| formula | space group | theory | result |
|---|---|---|---|
| Ni8SbP2 | C2/m | r2SCAN | mean Bader basin volume (Ni) 11.0 Å³; mean Bader basin volume (Sb) 17.5 Å³; mean Bader basin volume (P) 12.1 Å³ |
| Zr5GeBi2 | Pbam | r2SCAN | mean Bader basin volume (Zr) 18.3 Å³; mean Bader basin volume (Ge) 27.1 Å³; mean Bader basin volume (Bi) 32.6 Å³ |
| LaCuAl | P-62m | r2SCAN | mean Bader basin volume (La) 23.0 Å³; mean Bader basin volume (Cu) 22.0 Å³; mean Bader basin volume (Al) 19.1 Å³ |
| Sr3Ni3Ga8 | Immm | r2SCAN | mean Bader basin volume (Sr) 18.6 Å³; mean Bader basin volume (Ni) 17.0 Å³; mean Bader basin volume (Ga) 20.5 Å³ |
| MnAu | P4/mmm | r2SCAN | mean Bader basin volume (Mn) 11.3 Å³; mean Bader basin volume (Au) 21.6 Å³ |
| KBaAsS4 | P21/m | r2SCAN+rVV10 | mean Bader basin volume (K) 22.2 Å³; mean Bader basin volume (Ba) 26.3 Å³; mean Bader basin volume (As) 13.9 Å³; mean Bader basin volume (S) 33.4 Å³ |
| LiCuPaTe3 | Cmcm | r2SCAN+rVV10 | mean Bader basin volume (Li) 4.6 Å³; mean Bader basin volume (Cu) 15.7 Å³; mean Bader basin volume (Pa) 22.5 Å³; mean Bader basin volume (Te) 41.5 Å³ |
| Ni(H2PO2)2·6H2O | C2/c | r2SCAN+rVV10 | mean Bader basin volume (Ni) 8.8 Å³; mean Bader basin volume (H) 3.6 Å³; mean Bader basin volume (P) 4.6 Å³; mean Bader basin volume (O) 16.7 Å³ |